Crystal & System & Functional & Remark & lg θ$_{eq}$ for molecular adsorption at 250 °C, with no reactions considered \\
\hline
Si(100)-(2×1), with one H on each dimer atom, carrying the product of MoOCl4 → MoOCl3* + Cl* (opening one of the surface's Si-Si bonds) & H2 adsorbed, cell footprint 1.18 nm², gas pressure set to 10 Pa & transition-state theory on HSE06-D3(BJ)//r2SCAN+rVV10 & not checked against measurements; the precursor's own reaction is doubtful & -7.5 \\
amorphous SiO2 with 4.1 OH per nm² & bis(1-dimethylamino-2-propoxo)copper adsorbed, 1.45 nm² cell, gas at 10 Pa & transition-state theory on optB88-vdW//r2SCAN+rVV10 & not checked against measurements; one patch of a glass that a learned potential made; the slab has a lower form & 0.0 \\
clean Mo(110) surface & H2 adsorbed on a full inhibitor layer of HCOOH (bound by HCOOH → CHO2* + ½ H2; 7.2 per nm²), cell footprint 1.54 nm², gas pressure set to 10 Pa & transition-state theory on r2SCAN+rVV10 & this method missed its lab check on layers' densities and losses & -7.8 \\
ruthenium (0001) surface with an ordered (2×2) oxygen adlayer in hcp hollows at 1/4 monolayer coverage & tetrakis(tert-butoxo)hafnium adsorbed, cell footprint 1.76 nm², gas pressure set to 10 Pa & transition-state theory on rev-vdW-DF2//r2SCAN+rVV10 & not checked against measurements; includes a rearrangement of the surface & -5.8 \\